{"compound": "Mn2FeAl3", "space_group": "P4/mmm", "system": "(110) surface, 4.0 Å film", "method": "GGA-PBEsol", "N(E) within ~0.2 eV of EF [states/eV per atom]": 0.741, "electron spin polarization in an energy window around EF [%]": -4.58, "highest spin magnetic moment among all atomic sites [Bohr magnetons]": 2.914}
{"compound": "Sr6Rh2Ag", "space_group": "P-31m", "method": "GGA-PBEsol", "N(E) within ~0.2 eV of EF [states/eV per atom]": 0.585, "polycrystalline shear modulus in the Voigt-Reuss-Hill approximation [GPa]": 9.62, "isotropic Young's modulus in the Voigt–Reuss–Hill (VRH) scheme [GPa]": 25.33, "elastic stiffness c11 [GPa]": 36.77, "elastic stiffness c12 [GPa]": 18.23, "elastic stiffness c13 [GPa]": 16.67}